First-principles data

- wurtzite GaN (P6_3mc), Li_Ga–Zn_Ga pair, total spin moment of 2 μB in the -1 charge state and 1 μB in the -2 charge state: HISS (remark: the pair isn't bound at some charges; such values missed their lab check) emission width at 0 K (electron capture at charge -1) 0.49 eV, emission width at 0 K (hole capture at charge -2) 0.43 eV
- monoclinic HfO2 (P2_1/c), C_O–V_O pair, first O site 4-coordinate by Hf, mean 2.20 Å, second O site 3-coordinate by Hf, mean 2.08 Å, spin-only moments 0 μB (charge 0) and 1 μB (charge -1): HISS (remark: the host also self-traps holes; such values missed their lab check) emission width at 0 K (hole capture at charge -1) 0.50 eV
- wurtzite AlN (P63mc), Au on Al's site, net spin 1 μB at charge -1 and 0 μB at charge -2: HSE (remark: such values missed their lab check) emission width at 0 K (electron capture at charge -1) 0.43 eV
- β-Si3N4 (P63/m), C on Si's site next to C on Si's site, net spin 0 μB at charge 0 and 1 μB at charge -1, in a metastable form at charge -1: r²SCAN (remark: one charge is never the lowest (negative U); the pair isn't bound at some charges; such values missed their lab check) emission width at 0 K (electron capture at charge 0) 0.53 eV, emission width at 0 K (hole capture at charge -1) 0.80 eV
- diamond cubic Si (Fd-3m), B_Si–Pt_Si pair, total spin moment of 1 μB in the 0 charge state and 0 μB in the -1 charge state: DD-r2SCAN (remark: such values missed their lab check) emission width at 0 K (electron capture at charge 0) 0.11 eV, emission width at 0 K (hole capture at charge -1) 0.10 eV
- 4H-SiC, Cl_C–F_i pair, hexagonal C site, spin moment 1 μB in charge state +1 and 0 μB in charge state 0: DD-r2SCAN (remark: such values missed their lab check) emission width at 0 K (electron capture at charge +1) 0.31 eV, emission width at 0 K (hole capture at charge 0) 0.47 eV
- cubic diamond (C), Mg_C–V_C pair, total spin moment of 3 μB in the -1 charge state and 2 μB in the -2 charge state: DD-r2SCAN (remark: the spin is unsure; such values missed their lab check) emission width at 0 K (electron capture at charge -1) 0.22 eV, emission width at 0 K (hole capture at charge -2) 0.23 eV
- HfZrO4 (Pc), vacancy of O next to interstitial H, on the O site with 2 Hf + 1 Zr neighbours at a mean 2.11 Å, net spin 0 μB at charge +3 and 1 μB at charge +2: DD-r2SCAN (remark: one charge is never the lowest (negative U); the pair isn't bound at some charges; such values missed their lab check) emission width at 0 K (electron capture at charge +3) 0.49 eV
- tetragonal GeO2, Cd_Ge center, total spin moment of 1 μB in the -1 charge state and 0 μB in the -2 charge state: HISS (remark: such values missed their lab check) emission width at 0 K (electron capture at charge -1) 0.62 eV, emission width at 0 K (hole capture at charge -2) 0.56 eV
- alpha-Al2O3 (R-3c), Te_O center, total spin moment of 0 μB in the +4 charge state and 1 μB in the +3 charge state: HISS (remark: it has rearranged away from the named sites; one charge is never the lowest (negative U); an unsure charge correction; such values missed their lab check) emission width at 0 K (electron capture at charge +4) 0.68 eV, emission width at 0 K (hole capture at charge +3) 0.68 eV
- β-Ga2O3 (C2/m), C_O–V_O pair, 3-fold Ga-coordinated O site (mean distance 1.91 Å) and 4-fold Ga-coordinated O site (mean distance 2.01 Å), total magnetic moment 0 μB for q = +2 and 1 μB for q = +1, metastable configuration for q = +2: r²SCAN (remark: one charge is never the lowest (negative U); such values missed their lab check) emission width at 0 K (electron capture at charge +2) 0.51 eV
- hexagonal La2O3 (P-3m1), Fe_La center, total spin moment of 6 μB in the +1 charge state and 5 μB in the 0 charge state: HISS (remark: such values missed their lab check) emission width at 0 K (electron capture at charge +1) 0.48 eV